DFT results

Task: estimate the r2SCAN result for Ba3Ir4Sn4 [I-43m].
Answer: E_f -0.55 eV atom⁻¹

Task: estimate the HSE06 result for C8H7NdO9 [P-1] (remark: 4f levels left out).
Answer: calculated band gap 6.06 eV